Simulation summary

Q: What does r²SCAN shifted to the HSE06 gap give for Cs2GeF4 [P21/m]?
A: The 589 nm refractive index for polarization 13° off the c-axis is 1.45, the refractive index at 589 nm for light polarized along b is 1.47 and the 589 nm refractive index along an indicatrix axis inclined at 32° to a is 1.47.

Q: What does r²SCAN+U shifted to the HSE06 gap give for Ni15Ti4O24 [P-3m1]?
A: The ordinary-ray index of refraction at a wavelength of 589 nm is 2.28 and the refractive index n_c at 589 nm is 2.29.

Q: What does r²SCAN+rVV10 shifted to the HSE06 gap give for ammonium aluminum carbonate hydroxide [Pnma]?
A: The refractive index n_a at 589 nm is 1.59, the refractive index at 589 nm for light polarized along b is 1.50 and the refractive index n_c at 589 nm is 1.62.

Q: What does r²SCAN shifted to the HSE06 gap give for CaTiN2 [Pna21]?
A: The refractive index n_a at 589 nm is 2.60, the refractive index at 589 nm for light polarized along b is 2.53 and the refractive index n_c at 589 nm is 2.57.

Task: estimate the r²SCAN shifted to the HSE06 gap result for SrGaH5 [Pnma].
Answer: refractive index n_a at 589 nm 1.90, refractive index at 589 nm for light polarized along b 1.94 and refractive index n_c at 589 nm 1.94

Q: What does r²SCAN+rVV10 shifted to the HSE06 gap give for AlCl4 [P-1]?
A: The 589 nm refractive index for polarization 39° off the c-axis is 1.63, the RI at 589 nm (vibration direction 40° from b) is 1.64 and the 589 nm refractive index along an indicatrix axis inclined at 34° to a is 1.85.

Task: estimate the r²SCAN shifted to the HSE06 gap result for CaSeO3 [Pnma].
Answer: refractive index n_a at 589 nm 1.75, refractive index at 589 nm for light polarized along b 1.90 and refractive index n_c at 589 nm 1.90

Task: estimate the r²SCAN shifted to the HSE06 gap result for MgB2C2 [Pnnm].
Answer: refractive index n_a at 589 nm 3.27, refractive index at 589 nm for light polarized along b 2.55 and refractive index n_c at 589 nm 3.02

Q: What does r²SCAN+rVV10 shifted to the HSE06 gap give for Ga3AlBr6 [Cmc21]?
A: The refractive index n_a at 589 nm is 2.18, the refractive index at 589 nm for light polarized along b is 2.13 and the refractive index n_c at 589 nm is 2.17.

Q: What does r²SCAN shifted to the HSE06 gap give for CaY2F8 [P4/mmm]?
A: The ordinary-ray index of refraction at a wavelength of 589 nm is 1.48 and the refractive index n_c at 589 nm is 1.47.

Task: estimate the r²SCAN+rVV10 shifted to the HSE06 gap result for Ba2CaTe3 [P-3m1].
Answer: ordinary-ray index of refraction at a wavelength of 589 nm 2.57 and refractive index n_c at 589 nm 2.59

Task: estimate the r²SCAN+U shifted to the HSE06 gap result for K2MnU3O11 [R-3c].
Answer: ordinary-ray index of refraction at a wavelength of 589 nm 2.23 and refractive index n_c at 589 nm 2.21

Q: What does r²SCAN shifted to the HSE06 gap give for Na2TlIrF8 [Cmmm]?
A: The refractive index n_a at 589 nm is 1.62, the refractive index at 589 nm for light polarized along b is 1.61 and the refractive index n_c at 589 nm is 2.77.

Task: estimate the r²SCAN shifted to the HSE06 gap result for PtSc7Cl12 [R-3].
Answer: ordinary-ray index of refraction at a wavelength of 589 nm 2.85 and refractive index n_c at 589 nm 1.63

Q: What does r²SCAN shifted to the HSE06 gap give for Tm(SeO3)Cl [Pnma]?
A: The refractive index n_a at 589 nm is 1.77, the refractive index at 589 nm for light polarized along b is 1.82 and the refractive index n_c at 589 nm is 1.87.

Task: estimate the r²SCAN+rVV10 shifted to the HSE06 gap result for K4V2S7 [C2/m].
Answer: 589 nm refractive index along an indicatrix axis inclined at 26° to a 2.72, refractive index at 589 nm for light polarized along b 3.03 and 589 nm refractive index for polarization 41° off the c-axis 4.14